Calculated properties

Compound & Space group & Theory & Calculated least direct gap [eV] \\
\hline
Mg2ZnSb2 & P3m1 & r²SCAN+rVV10 & 1.11 \\